The (110) surface of Nb4Ru5Co in C2/m (11.9 Å film) was studied in r2SCAN, where its density of states N(E) averaged over approximately EF ± 0.2 eV equals 0.746 states/eV per atom.

Within r2SCAN, Al2Ga3Y(10-10) in No. 164 (film 3.9 angstroms in thickness) (remark: doubtful) is found to have a density of states N(E) averaged over approximately EF ± 0.2 eV of 0.348 states/eV per atom.

The (110) surface of Ca3In3Sn2 in Cmcm (8.7 Å film) was studied in r2SCAN, where its density of states N(E) averaged over approximately EF ± 0.2 eV equals 0.614 states/eV per atom.

Within r2SCAN+D3(BJ), the (11-20) surface of Ru3RhPt2 in P3m1 (8.1 Å film) is found to have a density of states N(E) averaged over approximately EF ± 0.2 eV of 1.431 states/eV per atom.

V2Ti3C5 in No. 12 was studied in r2SCAN+rVV10, where its density of states N(E) averaged over approximately EF ± 0.2 eV equals 0.323 states/eV per atom.

CoRu3 in No. 194 was studied in r2SCAN, where its density of states N(E) averaged over approximately EF ± 0.2 eV equals 0.928 states/eV per atom.

The (101) surface of NbPd2Al3 in P4/mmm (5.6 Å film) was studied in PBEsol (remark: doubtful), where its density of states N(E) averaged over approximately EF ± 0.2 eV equals 0.563 states/eV per atom.

Within PBEsol, AlIn2Sc5(1 0 0) in No. 139 (film 4.5 angstroms in thickness) is found to have a density of states N(E) averaged over approximately EF ± 0.2 eV of 1.537 states/eV per atom.

The (001) surface of HfB12 in Fm-3m (11.0 Å film) was studied in LDA, where its density of states N(E) averaged over approximately EF ± 0.2 eV equals 0.155 states/eV per atom.

Within vdW-DF3-opt1, AuPdSrAs2(1 0 0) in No. 129 (film 4.5 angstroms in thickness) (remark: doubtful) is found to have a density of states N(E) averaged over approximately EF ± 0.2 eV of 0.394 states/eV per atom.

Within r2SCAN, La3Ni4Ga2 in C2/m is found to have a density of states N(E) averaged over approximately EF ± 0.2 eV of 0.748 states/eV per atom.

Within HISS, RhNiP in P4/nmm is found to have a density of states N(E) averaged over approximately EF ± 0.2 eV of 0.082 states/eV per atom.

Within optB88-vdW, ZnRh2Nb in No. 139 is found to have a density of states N(E) averaged over approximately EF ± 0.2 eV of 0.385 states/eV per atom and a Fermi-surface average of vF of 5.489 10⁵ m/s.

The (100) surface of BaAu2GaAl in I-4m2 (4.5 Å film) was studied in WC, where its density of states N(E) averaged over approximately EF ± 0.2 eV equals 0.985 states/eV per atom.

Within HSE06, the (100) surface of MnCo5Ga2 in I4/mmm (4.0 Å film) is found to have a density of states N(E) averaged over approximately EF ± 0.2 eV of 0.268 states/eV per atom, a degree of spin polarisation around EF of 22.92 % and a largest single-site spin moment (m_max) of 4.088 μ_B.

Within PBEsol, PtTi2ScN(1 0 0) in No. 140 (film 5.7 angstroms in thickness) is found to have a density of states N(E) averaged over approximately EF ± 0.2 eV of 0.868 states/eV per atom.

AgZrHf(1 1 0) in No. 123 (film 6.8 angstroms in thickness) was studied in r2SCAN, where its density of states N(E) averaged over approximately EF ± 0.2 eV equals 1.409 states/eV per atom.

Within LDA, Pd2NpGe2(1 0 0) in No. 139 (film 8.2 angstroms in thickness) is found to have a density of states N(E) averaged over approximately EF ± 0.2 eV of 2.462 states/eV per atom, a degree of spin polarisation around EF of 74.19 % and a largest single-site spin moment (m_max) of 3.826 μ_B.

Cu2PtCo in No. 139 was studied in MS-B86bl, where its density of states N(E) averaged over approximately EF ± 0.2 eV equals 0.520 states/eV per atom, its Fermi-surface average of vF equals 4.913 10⁵ m/s, its degree of spin polarisation around EF equals -41.64 % and its largest single-site spin moment (m_max) equals 2.146 μ_B.

Within r2SCAN, a (100)-oriented slab of Al8Ru (thickness ≈ 13 Å, indexed as {110} in the underlying cubic cell, Ti substituted for the outermost Al) is found to have a density of states N(E) averaged over approximately EF ± 0.2 eV of 0.639 states/eV per atom, a degree of spin polarisation around EF of 4.35 % and a largest single-site spin moment (m_max) of 1.107 μ_B.

AlMo(1 0 0) in No. 129 (film 8.0 angstroms in thickness) was studied in HSEsol, where its density of states N(E) averaged over approximately EF ± 0.2 eV equals 0.748 states/eV per atom.

The (100) surface of RhAs in Pnma (5.6 Å film) was studied in PBEsol, where its density of states N(E) averaged over approximately EF ± 0.2 eV equals 0.886 states/eV per atom.

Within HSE06, the (110) surface of Sc2HfIn in P4/mmm (4.6 Å film) is found to have a density of states N(E) averaged over approximately EF ± 0.2 eV of 0.722 states/eV per atom.

Within r2SCAN, the (100) surface of YFeIrSi2 in I-4m2 (6.0 Å film) is found to have a density of states N(E) averaged over approximately EF ± 0.2 eV of 0.540 states/eV per atom and a largest single-site spin moment (m_max) of 2.582 μ_B.